First-principles data

rev-vdW-DF2 gives an ordered monolayer of the sulfonic acid C4H10O3S (R-SO3H → RSO3* + ½ H2, R = butyl) on clean Ni(111) (4.81 molecules per nm², 1 per cell) a total number of gauche linkages in the tails of 0 per cell, an average number of bonds to the surface of 2 per molecule and a mean d(O_mol–Ni_surf) of 1.96 Å. rev-vdW-DF2 gives an ordered monolayer of the amine C8H19N (R-NH2 → RNH2*, R = octyl) on bare θ-TaN(0001), Ta termination (5.38 molecules per nm², 2 per cell) a total number of gauche linkages in the tails of 0 per cell, an average number of bonds to the surface of 1 per molecule and a mean d(N_mol–Ta_surf) of 2.36 Å.